Relaxed structures from a DFT study of one impact of a neutral 25 eV C atom on bare Si(100), with buckled dimers (p(2×2)); incident along the normal, on a line that passes 1.79 Å from Si at the top and 0.84 Å from Si 1.4 Å below the top

They can include metastable forms, forms that only their symmetry keeps from distorting, and reference structures, such as a clean host or a free molecule. Many lattices were held, and may come from another functional. Learned potentials proposed many of the starting structures, and made any amorphous part.

A slab after an impact (1 C, 32 H and 144 Si atoms), relaxed in r2SCAN with the first 64 atoms held:
177
Lattice="10.8715 10.8715 0 -10.8715 10.8715 0 0 0 25.9" pbc="T T F"
H -1.903 3.509 2
H 3.515 3.532 2.007
H -0.791 4.62 2
H 4.622 4.638 2.007
H -4.622 6.233 2.007
H 0.791 6.251 2
H -3.515 7.339 2.007
H 1.903 7.362 2
H -7.338 8.945 2
H 3.533 8.945 2
H -1.92 8.968 2.007
H 8.951 8.968 2.007
H -6.227 10.056 2
H -0.814 10.074 2.007
H 4.644 10.056 2
H 10.057 10.074 2.007
H -10.057 11.669 2.007
H -4.644 11.687 2
H 0.814 11.669 2.007
H 6.227 11.687 2
H -8.951 12.775 2.007
H -3.533 12.798 2
H 1.92 12.775 2.007
H 7.338 12.798 2
H -1.903 14.381 2
H 3.515 14.404 2.007
H -0.791 15.492 2
H 4.621 15.51 2.007
H -4.622 17.105 2.007
H 0.791 17.123 2
H -3.515 18.211 2.007
H 1.903 18.234 2
Si 0 0 2.928
Si -2.718 2.718 2.928
Si 2.718 2.718 2.928
Si -5.436 5.436 2.928
Si 0 5.436 2.928
Si 5.436 5.436 2.928
Si -8.154 8.154 2.928
Si -2.718 8.154 2.928
Si 2.718 8.154 2.928
Si 8.154 8.154 2.928
Si -5.436 10.872 2.928
Si 0 10.872 2.928
Si 5.436 10.872 2.928
Si -2.718 13.589 2.928
Si 2.718 13.589 2.928
Si 0 16.307 2.928
Si -1.359 1.359 4.287
Si -4.077 4.077 4.287
Si 1.359 4.077 4.287
Si -6.795 6.795 4.287
Si -1.359 6.795 4.287
Si 4.077 6.795 4.287
Si -9.513 9.513 4.287
Si -4.077 9.513 4.287
Si 1.359 9.513 4.287
Si 6.795 9.513 4.287
Si -6.795 12.231 4.287
Si -1.359 12.231 4.287
Si 4.077 12.231 4.287
Si -4.077 14.948 4.287
Si 1.359 14.948 4.287
Si -1.359 17.666 4.287
Si -0.028 2.751 5.645
Si 2.737 5.437 5.63
Si 5.451 8.13 5.642
Si -5.504 8.195 5.631
Si -0.013 8.159 5.624
Si 8.168 10.82 5.574
Si -8.199 10.92 5.646
Si 2.724 10.869 5.624
Si -5.422 13.573 5.633
Si -2.684 16.29 5.637
Si -0.005 19.037 5.62
Si -2.734 5.407 5.69
Si -2.716 10.876 5.668
Si 0.033 13.574 5.68
Si 5.485 13.581 5.653
Si 2.734 16.309 5.66
Si -4.152 6.819 6.946
Si 1.355 6.804 6.941
Si 6.85 12.134 6.936
Si 1.305 1.412 7.025
Si -1.345 9.505 7.017
Si 4.027 9.46 6.951
Si 9.527 9.542 6.975
Si -6.833 9.607 7.006
Si -4.075 12.248 7.035
Si 1.435 12.211 7.045
Si -6.753 14.953 6.969
Si -1.315 14.966 7.031
Si 4.137 14.956 7.013
Si -4.011 17.662 6.989
Si 1.348 17.716 6.975
Si -1.432 3.967 7.112
Si 5.434 10.781 8.234
Si 2.74 2.769 8.334
Si 0.017 5.432 8.259
Si -2.845 8.178 8.275
Si 2.653 8.167 8.35
Si -8.367 8.399 8.294
Si 10.525 11.187 8.335
Si -5.351 16.278 8.318
Si -5.527 5.58 8.39
Si 0.067 10.825 8.384
Si -5.468 10.929 8.426
Si 8.495 12.977 8.42
Si 2.904 13.535 8.391
Si -2.694 13.609 8.378
Si 0.083 16.333 8.386
Si -2.62 19.009 8.351
Si -1.581 6.624 9.38
Si 4.123 6.814 9.518
Si 1.467 4.249 9.614
Si -6.977 7.028 9.551
Si 6.788 9.457 9.592
Si -1.288 12.228 9.645
Si -9.738 9.794 9.739
Si 4.431 12.242 9.73
Si 1.524 14.944 9.655
Si -4.071 9.565 9.779
Si -6.787 12.373 9.782
Si -3.996 14.993 9.791
Si -1.263 17.707 9.789
Si 1.413 9.543 9.869
Si 6.784 13.176 10.207
Si 6.269 15.443 10.367
Si 2.797 5.603 10.928
Si 5.442 8.091 10.872
Si 0.132 13.578 10.908
Si -5.693 8.317 11.027
Si 2.856 16.38 10.998
Si -2.585 5.42 11.097
Si -2.629 10.947 11.094
Si -8.316 11.136 11.088
Si 2.903 10.92 11.185
Si -5.411 13.724 11.189
Si -2.627 16.383 11.169
Si 0.034 19.132 11.191
Si 0.447 3.261 11.426
Si -1.901 7.557 11.531
Si 7.647 10.508 11.482
Si 0.204 8.485 11.713
C 7.383 12.362 11.77
Si 4.855 15.802 12.199
Si 4.098 4.348 12.423
Si 6.668 6.796 12.402
Si 4.151 9.313 12.407
Si -6.778 9.991 12.376
Si 1.37 12.292 12.432
Si -1.057 15.037 12.35
Si 1.61 17.796 12.406
Si -1.441 4.039 12.529
Si -3.948 12.359 12.457
Si 1.1 1.347 12.559
Si 1.584 6.809 12.571
Si 9.598 9.685 12.553
Si -3.375 8.897 12.804
Si -5.153 7.021 12.95
Si -1.219 10.011 12.884
Si -7.291 7.954 13.185
Si 8.608 12.854 13.185
Si 2.611 14.112 13.156
Si 2.163 3.273 13.267
Si -1.891 13.093 13.27
Si 0.535 4.877 13.392
Si 7.663 8.698 13.372
Si 6.003 10.243 13.445
Si 6.327 12.554 13.397
Si 0.934 15.793 13.411
Si -4.858 10.546 13.641
Si 3.509 7.461 13.713
Si 5.191 5.783 13.996
Si 10.318 11.372 14.009
Si 4.75 14.261 13.952
Si -0.247 11.707 14.168
